Calculated properties

compound; symmetry; method; V/N [Å³ per atom]
ordered Sn0.5Si0.5O2; Cmmm; SevenNet-0 (machine-learned potential); 10.2